Calculated properties

compound	symmetry	method	remark	magnetic moment per atom [μ_B/atom]
NaBa2O	Cmme	r²SCAN	-	0.00
Ba2NdAlO5	P21	r²SCAN	4f moments left out	0.00
Ba3V2O3S4	P63	r2SCAN+rVV10	the magnetic order is undecided	0.17
W5Ge3	I4/mcm	r²SCAN	-	0.00
parkerite-type Pd3Bi2Se2	-	r2SCAN+rVV10	-	0.00
La2YSb2	P4/mbm	r²SCAN	-	0.16
InSe	I4/mmm	r2SCANh	-	0.00
Sr3BiO6	R-3	r²SCAN	-	0.10
Ni5SbTe2	I4/mmm	r2SCAN+rVV10	-	0.00
AlTaO4	C2/m	r2SCAN0	-	0.00
Te5O4F22	I41/a	r²SCAN	-	0.00
V2BC	Cmcm	r²SCAN	-	0.00
Zr2Ti3Si4	P21/c	r²SCAN	-	0.00
ThRe2Al2B	P4/mmm	r²SCAN	-	0.00
CaCu4In	F-43m	PBEsol	-	0.00
KAuSe	Cmcm	r²SCAN	-	0.00
NaNdBr4	P2/c	r2SCAN+rVV10	4f moments left out	0.00
CoIn	P6/mmm	PBEsol	-	0.00
stannite Cu2CdSiTe4	I-42m	HSE06+D3	-	0.00
Fe8Ga2Si	C2/m	r²SCAN	-	1.84
KY(TeO3)2	Pnma	r²SCAN	-	0.00
hexagonal Laves phase MoBe2	-	r2SCAN+rVV10	-	0.00
Ca5Zr3F22	P21212	r²SCAN	-	0.00
Ga2As2Te5	C2/m	r2SCAN+rVV10	-	0.00
ZrO2	P42/nmc	r2SCAN+rVV10	-	0.00
Mg2Si2As3P	C2	HSE06	-	0.00
Yb2ZnSe4	Fd-3m	r²SCAN	-	0.00
Pb4RhSb3O13	R3m	r²SCAN	-	0.00
Sc2InC MAX phase	-	r²SCAN	-	0.00
La2Ga2Si3	C2/m	r²SCAN	-	0.00
ZrS5	Cmcm	vdW-DF3-opt2	-	0.00
Ba2Ti11O24	P1	r2SCAN+rVV10	-	0.00